Calculated properties

Ca4Au2Ge (R-3m), (10-11) facet, slab thickness = 12.9 Å by HSE06 => workfunction 2.69 eV
CaHgO2 (P63/mmc) by SOGGA (remark: doubtful: it includes the strain energy of another functional's geometry) => formation energy from the elements -1.75 eV/atom